Formula & Space group & Case & Functional & Remark & Emission FWHM at 0 K for hole capture in charge state +1 [eV] \\
\hline
monoclinic HfO2 & P21/c & vacancy of O next to interstitial H, on the O site with 3 Hf neighbours at a mean 2.08 Å, net spin 1 μB at charge +2 and 0 μB at charge +1, in a metastable form at charge +1 & r2SCAN meta-GGA & one charge is never the lowest (negative U); the pair isn't bound at some charges; the host also self-traps holes; such values missed their lab check & 0.48 \\